Computed values

AgScKFrCl$_{6}$ in F$\bar{4}$3m | r2SCANh (remark: doubtful: the cell and its end members may not have kept one structure) | energy of mixing ΔE$_{mix}$ (reference states: Fr$_{2}$ScAgCl$_{6}$ and K$_{2}$ScAgCl$_{6}$, both in space group Fm$\bar{3}$m) 2.859 meV atom⁻¹